Computed values

compound; case; functional; average in-plane Young's modulus of the sheet [N/m]
BaBi2Te4; sheet; PET-MAD-S 1.6 (machine-learned potential); 56.47